Calculated properties

formula  space group  functional  result
La2Pt3Zn2  Cmcm  r2SCAN meta-GGA  mean Bader charge on lanthanum atoms 1.62 e; mean Bader charge on platinum atoms -1.26 e; mean Bader charge on zinc atoms 0.26 e
Sc3CrC3  Cmcm, No. 63  r2SCAN meta-GGA  mean Bader charge on scandium atoms 1.70 e; mean Bader charge on chromium atoms 0.62 e; mean Bader charge on carbon atoms -1.90 e
RhSF  P3m1, No. 156  r2SCAN+rVV10  mean Bader charge on rhodium atoms 0.81 e; mean Bader charge on sulfur atoms -0.11 e; mean Bader charge on fluorine atoms -0.70 e
La2RuPt3Ge4  P-4m2, No. 115  r2SCAN meta-GGA  mean Bader charge on lanthanum atoms 1.64 e; mean Bader charge on ruthenium atoms -0.42 e; mean Bader charge on platinum atoms -1.22 e; mean Bader charge on germanium atoms 0.20 e
Mg9ZnIn2  P4/mmm  r2SCAN meta-GGA  mean Bader charge on magnesium atoms 1.02 e; mean Bader charge on zinc atoms -2.58 e; mean Bader charge on indium atoms -3.30 e
Ni2Zn3In  P6/mmm, No. 191  r2SCAN meta-GGA  mean Bader charge on nickel atoms -0.33 e; mean Bader charge on zinc atoms 0.06 e; mean Bader charge on indium atoms 0.46 e
Bi2ZnCoO6  R3, No. 146  r2SCAN+U  mean Bader charge on bismuth atoms 2.04 e; mean Bader charge on zinc atoms 1.38 e; mean Bader charge on cobalt atoms 1.54 e; mean Bader charge on oxygen atoms -1.16 e
Ba3PbBi6Se13  P21/m, No. 11  r2SCAN+rVV10  mean Bader charge on barium atoms 1.46 e; mean Bader charge on lead atoms 0.98 e; mean Bader charge on bismuth atoms 1.13 e; mean Bader charge on selenium atoms -0.93 e
Sc5Pt4Au  P4/mmm  r2SCAN meta-GGA  mean Bader charge on scandium atoms 1.68 e; mean Bader charge on platinum atoms -1.72 e; mean Bader charge on gold atoms -1.51 e
Ba2Mg3In2  C2/m  r2SCAN meta-GGA  mean Bader charge on barium atoms 1.09 e; mean Bader charge on magnesium atoms 0.85 e; mean Bader charge on indium atoms -2.36 e
CaCuRhF6  P42nm, No. 102  r2SCAN meta-GGA  mean Bader charge on calcium atoms 1.69 e; mean Bader charge on copper atoms 1.04 e; mean Bader charge on rhodium atoms 1.55 e; mean Bader charge on fluorine atoms -0.71 e
BaPdInSi2  I4mm, No. 107  r2SCAN meta-GGA  mean Bader charge on barium atoms 1.23 e; mean Bader charge on palladium atoms -0.95 e; mean Bader charge on indium atoms 0.02 e; mean Bader charge on silicon atoms -0.15 e
tetragonal Ru2Sn3  -  r2SCAN meta-GGA  mean Bader charge on ruthenium atoms -0.64 e; mean Bader charge on tin atoms 0.42 e
Cu3AsO6  P-1, No. 2  r2SCAN meta-GGA  mean Bader charge on copper atoms 1.31 e; mean Bader charge on arsenic atoms 2.85 e; mean Bader charge on oxygen atoms -1.13 e
YAlGe  I4/mmm, No. 139  r2SCAN meta-GGA  mean Bader charge on yttrium atoms 1.52 e; mean Bader charge on aluminum atoms 0.50 e; mean Bader charge on germanium atoms -2.02 e
Mg3TiPd12  P4/mmm  r2SCAN meta-GGA  mean Bader charge on magnesium atoms 1.62 e; mean Bader charge on titanium atoms 1.60 e; mean Bader charge on palladium atoms -0.54 e